First-principles data

| crystal | system | method | remark | ¹¹⁵In quadrupolar coupling constant C_Q [MHz] | quadrupole asymmetry parameter η |
|---|---|---|---|---|---|
| amorphous InGaZnO4 cooled from the melt at 270 K/ps | In atom (bonded to 6 O; 2.86 Å from the defect) at interstitial H (charge -1; as a hydroxyl; nearest metals Zn at 2.5 Å, Ga at 2.6 Å, Zn at 2.6 Å, Ga at 2.8 Å and In at 2.8 Å) | r²SCAN | such values missed their lab check, which had only other elements; a learned potential made the glass; it may ionize in a larger cell; metals trap two of the electrons, and in HSE06 such forms are almost never as stable as charge +1; the sign means little, as η is near 1 | -165 | 0.95 |